Simulation summary

Measurements on unstrained BN (cubic, F-43m) find a refractive index of 2.12.
Task: estimate the HSE06+BSE result for BN (boron nitride) in F-43m (ε_[111] = -1.5%, uniaxial).
Answer: BSE refractive index at 589 nm 2.239

Task: estimate the G0W0+BSE result for SrB₂SiS₆ in P1 (with the lattice vectors of BaB₂SiS₆).
Answer: BSE refractive index at 589 nm 2.432